Formula  Space group  Case  Functional  Enthalpy of formation [eV/atom]
Li4PdCdGe2  P-4m2  -  r2SCAN  -0.44
TlRbS  P63/mmc  -  r2SCAN  -0.74
BiKF6  P312  -  PBE0  -2.27
Ag4BaTeSe2  R-3m  -  r2SCAN+rVV10  -0.64
CoMoGe  F-43m  -  r2SCAN  0.01
Pt2YGe2  I4/mmm  -  r2SCAN  -0.86
Li2Zn3O4  P-4m2  -  PBEsol  -1.59
chalcopyrite GaCuS2  -  -  HSEsol  -0.76
Ir4Mn3  I4/mmm  -  r2SCAN  -0.39
PdPbO2  Imma  no spin  PBE  -0.79
MgFeO3H  P3m1  -  r2SCAN+rVV10  -1.96
Hg2SrGe2  I4/mmm  -  r2SCAN  -0.28